{"compound": "self-supported h-BN sheet one atomic layer thick", "system": "one impact of a neutral 35 eV Ar atom, polar angle 0°, aim 0.1 Å from highest B, trajectory clearing a top B by 0.10 Å and a top N by 1.38 Å, T_slab = 0 K, depth origin at the host's highest atom, positive downward", "method": "r²SCAN molecular dynamics", "remark": "one trajectory, not a mean", "projectile depth at 1 fs [Å]": -3.47, "projectile depth at 6 fs [Å]": -2.82, "projectile depth at 11 fs [Å]": -2.17, "projectile depth at 16.3 fs [Å]": -1.53, "projectile depth at 21.1 fs [Å]": -1.06, "projectile depth at 24.5 fs [Å]": -0.88}
{"compound": "SiO2 α-quartz (0001) surface with 9.7 geminal SiOH per square nanometre after addition of 5.6 HCl per square nanometre", "system": "one impact of a neutral 25 eV Ar atom, θ = 0°, impact point 0.1 Å from the uppermost Si atom, impact parameter 1.22 Å to an Cl at +0.6 Å and 0.10 Å to an Si at −1.1 Å relative to the top, T_s = 0 K, depth positive below the highest host atom, negative above", "method": "r²SCAN molecular dynamics", "remark": "one trajectory, not a mean", "projectile depth at 1.2 fs [Å]": -4.02, "projectile depth at 7.1 fs [Å]": -3.37, "projectile depth at 13 fs [Å]": -2.72, "projectile depth at 19 fs [Å]": -2.10, "projectile depth at 24.1 fs [Å]": -1.64, "projectile depth at 26.9 fs [Å]": -1.43}